First-principles data

1. ordered Si0.3125Ge0.6875 (Pm): HSE06 calculated band gap 0.79 eV
2. layered hexagonal AlN, (10-10) facet, 17.2 Å thick film: PW91 calculated band gap 1.93 eV; vs lab value: AlN (phase not stated): band gap 6.0 eV (gate dielectric)